DFT results

compound; symmetry; functional; remark; result
SrLa2HfO6; R3, #146; r²SCAN; -; "gap slope with pressure 19.9 meV/GPa; calculated gap slope with log volume -2.04 eV; calculated least direct gap slope with log volume -2.58 eV; hydrostatic bulk modulus 102 GPa"
C2H4O; P2_1/c, #14; r²SCAN+rVV10; -; "gap slope with pressure 61.4 meV/GPa; calculated gap slope with log volume -0.74 eV; calculated least direct gap slope with log volume -1.10 eV; hydrostatic bulk modulus 12.0 GPa"
ordered K0.5Li0.5NdMo2O8; C2/c, #15; r²SCAN; 4f levels left out; "gap slope with pressure -45.2 meV/GPa; calculated gap slope with log volume 2.08 eV; calculated least direct gap slope with log volume 1.43 eV; hydrostatic bulk modulus 46.0 GPa"
C10H19NO6; P1; r²SCAN+rVV10; -; "gap slope with pressure 129 meV/GPa; calculated gap slope with log volume -2.09 eV; calculated least direct gap slope with log volume -2.44 eV; hydrostatic bulk modulus 16.2 GPa"
C12H8MnN2Se3Sn; P-1, #2; r²SCAN+rVV10; -; "gap slope with pressure -92.3 meV/GPa; calculated gap slope with log volume 1.04 eV; calculated least direct gap slope with log volume 0.96 eV; log moment slope with log volume 0.03; hydrostatic bulk modulus 11.3 GPa"
Sr2Nb2O7; C2/m; r²SCAN; -; "gap slope with pressure 18.6 meV/GPa; calculated gap slope with log volume -1.49 eV; calculated least direct gap slope with log volume -1.98 eV; hydrostatic bulk modulus 80.3 GPa"
irarsite (IrAsS); P2_13, #198; r²SCAN; -; "gap slope with pressure -12.9 meV/GPa; calculated gap slope with log volume 2.35 eV; calculated least direct gap slope with log volume -2.02 eV; hydrostatic bulk modulus 182 GPa"
Zn2SnF6; P-31m, #162; r²SCAN; -; "gap slope with pressure -59.4 meV/GPa; calculated gap slope with log volume 4.39 eV; calculated least direct gap slope with log volume 3.84 eV; hydrostatic bulk modulus 73.9 GPa"
MgScVO4; C2/m, #12; r²SCAN+U; -; "gap slope with pressure -5.2 meV/GPa; calculated gap slope with log volume 0.86 eV; log moment slope with log volume 0.12; hydrostatic bulk modulus 165 GPa"
ZnMnSi2O6; C2/c, #15; r²SCAN+U; -; "gap slope with pressure -19.3 meV/GPa; calculated gap slope with log volume 1.69 eV; calculated least direct gap slope with log volume 1.78 eV; log moment slope with log volume 0.02; hydrostatic bulk modulus 87.4 GPa"
Ag3SiF7; Cm; r²SCAN; -; "gap slope with pressure 62.9 meV/GPa; calculated gap slope with log volume -2.20 eV; calculated least direct gap slope with log volume -2.02 eV; hydrostatic bulk modulus 35.1 GPa"
Mg2FeTaO6; P21/m; r²SCAN+U; -; "gap slope with pressure -0.3 meV/GPa; calculated gap slope with log volume 0.05 eV; calculated least direct gap slope with log volume -0.21 eV; log moment slope with log volume 0.06; hydrostatic bulk modulus 183 GPa"
C12H8Ag3N3O7; P-1; r²SCAN+rVV10; -; "gap slope with pressure -61.6 meV/GPa; calculated gap slope with log volume 1.14 eV; calculated least direct gap slope with log volume 0.88 eV; hydrostatic bulk modulus 18.4 GPa"
Sr6ZnIr2O12; C2/m, #12; r²SCAN; -; "gap slope with pressure 4.6 meV/GPa; calculated gap slope with log volume -0.58 eV; log moment slope with log volume 0.33; hydrostatic bulk modulus 126 GPa"
NaGd(SO4)2; P2_1/m, #11; r²SCAN; -; "gap slope with pressure 20.6 meV/GPa; calculated gap slope with log volume -0.83 eV; calculated least direct gap slope with log volume -0.81 eV; log moment slope with log volume 0.00; hydrostatic bulk modulus 40.4 GPa"
C20H30N8O8; P-1, #2; r²SCAN+rVV10; -; "gap slope with pressure -210 meV/GPa; calculated gap slope with log volume 2.18 eV; calculated least direct gap slope with log volume 1.99 eV; hydrostatic bulk modulus 10.4 GPa"
GaVMo3S8; R3m; r²SCAN; -; "gap slope with pressure 3.8 meV/GPa; calculated gap slope with log volume -0.35 eV; calculated least direct gap slope with log volume -0.35 eV; log moment slope with log volume 0.76; hydrostatic bulk modulus 92.7 GPa"
BaNiFeF7; Cc, #9; r²SCAN+U; -; "gap slope with pressure -27.8 meV/GPa; calculated gap slope with log volume 1.81 eV; calculated least direct gap slope with log volume 1.81 eV; log moment slope with log volume 0.02; hydrostatic bulk modulus 65.3 GPa"
LaMgInTe3; Cmcm, #63; r²SCAN+rVV10; -; "gap slope with pressure -143 meV/GPa; calculated gap slope with log volume 3.29 eV; calculated least direct gap slope with log volume 2.56 eV; hydrostatic bulk modulus 23.0 GPa"
SrIn2P2; P21/m; r²SCAN+rVV10; -; "gap slope with pressure 39.8 meV/GPa; calculated gap slope with log volume -1.90 eV; calculated least direct gap slope with log volume -1.95 eV; hydrostatic bulk modulus 47.7 GPa"
VSbF10; P-1, #2; r²SCAN+rVV10; -; "gap slope with pressure 77.1 meV/GPa; calculated gap slope with log volume -1.07 eV; calculated least direct gap slope with log volume -1.05 eV; hydrostatic bulk modulus 13.9 GPa"
C16H20CaO12P2; P-1, #2; r²SCAN+rVV10; -; "gap slope with pressure -206 meV/GPa; calculated gap slope with log volume 3.57 eV; calculated least direct gap slope with log volume 3.57 eV; hydrostatic bulk modulus 17.3 GPa"
BaSb2Te4; Cmcm; r²SCAN+rVV10; -; "gap slope with pressure -62.7 meV/GPa; calculated gap slope with log volume 2.58 eV; calculated least direct gap slope with log volume 2.58 eV; hydrostatic bulk modulus 41.2 GPa"
Tl2SeO4; P212121; r²SCAN; -; "gap slope with pressure -62.7 meV/GPa; calculated gap slope with log volume 1.58 eV; calculated least direct gap slope with log volume 1.81 eV; hydrostatic bulk modulus 25.2 GPa"